r²SCAN run on Sn2Nb2Zr3Si (Ima2) finished: formation energy from the elements = -0.6 eV/atom
r²SCAN run on LaMgNiN3 (P21/m) finished: formation energy from the elements = -0.7 eV/atom
r²SCAN run on Ga7B3 (P-3m1) finished: formation energy from the elements = 0.2 eV/atom
r²SCAN+rVV10 run on Nb2OTe2 (I4/mmm) finished: formation energy from the elements = -1.1 eV/atom